First-principles data

a-InGaZnO4 (low density, 5.53 g/cc), Zn atom (bonded to 5 O; 3.93 Å from the defect) at interstitial H (charge +1; as a hydroxyl; nearest metals Zn at 2.3 Å, Ga at 2.5 Å, In at 2.6 Å, Zn at 2.8 Å and In at 2.9 Å)
functional: LAK on r²SCAN geometries
remark: such values missed their lab check; a learned potential made the glass
QCC C_Q for Zn-67: 21.9 MHz

a-In-Zn-O (cation ratio In:Zn = 1:1), Zn atom (bonded to 5 O; 3.99 Å from the defect) at an O vacancy holding one H (charge +1; as H on metal; the missing O was bonded to 3 In and 1 Zn; nearest metals Zn at 1.9 Å, In at 2.2 Å, In at 2.6 Å, In at 2.7 Å and Zn at 2.7 Å)
functional: r2SCAN
remark: such values missed their lab check; a learned potential made the glass
QCC C_Q for Zn-67: 22.5 MHz
η (EFG): 0.06

a-Ga-Zn-O (cation ratio Ga:Zn = 2:1), Zn atom (neighbours O at 1.96, 2.00, 2.06, 2.11 and 2.17 Å; nearest metal Ga at 2.75 Å; 3.37 Å from the defect) at an O vacancy (charge +2; the missing O was bonded to 3 Ga; nearest metals Ga at 2.4 Å, Ga at 2.5 Å, Ga at 2.6 Å, Ga at 2.8 Å and Zn at 3.0 Å)
functional: HSE06 on r²SCAN geometries
remark: such values missed their lab check; a learned potential made the glass; includes a lasting rearrangement of the glass
QCC C_Q for Zn-67: 24.8 MHz
η (EFG): 0.50

a-Ga-Zn-O (cation ratio Ga:Zn = 1:2), Zn atom (with a share of the trapped electrons; neighbours O at 1.94, 2.03 and 2.07 Å; nearest metal Zn at 2.59 Å; 4.35 Å from the defect) at interstitial H (charge -1; as a hydroxyl; nearest metals Zn at 2.3 Å, Zn at 2.4 Å, Ga at 2.6 Å, Ga at 2.6 Å and Ga at 2.9 Å)
functional: r2SCAN
remark: such values missed their lab check; a learned potential made the glass; metals trap two of the electrons, and in HSE06 such forms are almost never as stable as charge +1
QCC C_Q for Zn-67: 21.9 MHz
η (EFG): 0.51